DFT results

* one antimony atom on an unsupported 1T-TiS2 monolayer with two sulfur vacancies, one on each side, at the closest possible distance: RPBE on r2SCAN+rVV10 geometries (remark: the same calculation in r2SCAN+rVV10 missed its lab check; includes a lasting relaxation of the sheet; the empty opening is metastable) binding energy at the global-minimum site with respect to the free atom, positive if bound 1.58 eV, energy of the transition state for crossing the sheet, with the free atom as zero -0.47 eV, ΔE_min (ref. adatom on pristine sheet) -0.39 eV, relative energy of the pass-through transition state (zero: adatom on pristine sheet) 0.72 eV
* bare Ru(0001) vs. a-Al2O3 (7.2 OH/nm²), initial uptake of isopropoxodimethylaluminium with no inhibitor, P_prec = 10 Pa: transition-state theory on optB88-vdW//r2SCAN+rVV10 (no better than guessing on published processes) (remark: r2SCAN+rVV10 missed its lab check on sticking probabilities; first steps on ideal surfaces, not a film's selectivity; one patch of a glass that a learned potential made; the slab has a lower form; this approach missed its lab check on selectivity; uptake on Al2O3 may be too high; uptake on Ru(0001) may be too high) log10(R_Ru(0001)/R_Al2O3) for uptake at 150 °C 0.0, log10(R_Ru(0001)/R_Al2O3) for uptake at 250 °C 0.0, log10(R_Ru(0001)/R_Al2O3) for uptake at 350 °C 0.0
* costibite CoSbS (space group Pmn21), r2SCAN-relaxed structure, a < b < c: DFT-PBEsol (remark: it has a gap, or nearly one, in some functional, so may be no metal) Sharvin conductance per unit area through the (001) plane 0.0878 ×10¹⁵ S/m², Sharvin conductance per unit area through the (100) plane 0.0927 ×10¹⁵ S/m², Sharvin conductance per unit area through the (010) plane 0.0644 ×10¹⁵ S/m², Sharvin conductance per unit area through the (110) plane 0.0878 ×10¹⁵ S/m², Sharvin conductance per unit area through the (101) plane 0.0914 ×10¹⁵ S/m², Sharvin conductance per unit area through the (011) plane 0.0729 ×10¹⁵ S/m²
* the reaction C2H2* → CHC* + H* on Co/Si-terminated CoSi(100): harmonic transition-state theory on rev-vdW-DF2 (remark: this method missed its lab check on barriers) lg(k_fwd/s⁻¹) at 200 °C 6.2, lg(k_fwd/s⁻¹) at 300 °C 7.5, lg(k_fwd/s⁻¹) at 400 °C 8.4, lg(k_rev/s⁻¹) at 300 °C, site-normalised, unit coverages 10.9, log10 γ at 300 °C, γ = reaction probability per gas-surface collision 0.0
* the gas-phase reaction TaI5 → TaI4 + I: a collision-limit estimate on ωB97M(2)//PBE0-D3(BJ) with Lindemann falloff (remark: not checked against measurements) log10 of the upper limit to the rate constant in s⁻¹ at 300 °C in 100 Pa of N2 -0.7
* clean RuAl(110) surface, C atom (bonded to 3 H and Ga, and to Ru of the surface; one of 2 alike) of intact adsorbed GaMe3, areal coverage of 1.00 per square nanometer: PBEsol ΔSCF on r2SCAN+rVV10 geometries (remark: its lab check passed, but had no case like this; at best metastable, as a reacted form is lower) Fermi-referenced C 1s XPS binding energy calibrated to a single measured peak 283.45 eV
* amorphous Ga-Zn oxide (Ga:Zn = 2:1), O atom (bonded to 2 Ga and 1 Zn; 2.50 Å from the defect) at an O vacancy holding one H (charge +1; as H on metal; the missing O was bonded to 3 Ga; nearest metals Ga at 1.8 Å, Ga at 2.0 Å, Ga at 2.3 Å, Zn at 3.2 Å and Ga at 3.3 Å): DFT-r2SCAN (remark: such values missed their lab check; a learned potential made the glass) ¹⁷O NMR quadrupolar coupling parameter C_Q 5.50 MHz, electric-field-gradient (EFG) asymmetry η 0.76
* low-density a-InGaZnO4 (ρ = 4.75 g/cm³), In atom (neighbours O at 2.00, 2.07, 2.08, 2.21 and 2.22 Å; nearest metal Ga at 2.96 Å; 4.88 Å from the defect) at an O vacancy (charge +1; the missing O was bonded to 2 In and 1 Ga; nearest metals Ga at 1.9 Å, In at 2.0 Å, In at 2.5 Å, Ga at 3.3 Å and In at 3.7 Å): DFT-r2SCAN (remark: not checked against measurements; a learned potential made the glass; this method's Ga and In couplings were 30 to 70% too small in two measured radicals; the isotropic part lacks core polarization; this form is never the stable one in HSE06) ¹¹⁵In isotropic hyperfine coupling constant 48.5 MHz, principal value of A(¹¹⁵In) with the smallest magnitude 45.0 MHz, second-strongest principal hyperfine coupling to the indium-115 nucleus 45.4 MHz, principal ¹¹⁵In hyperfine coupling constant of greatest magnitude 55.2 MHz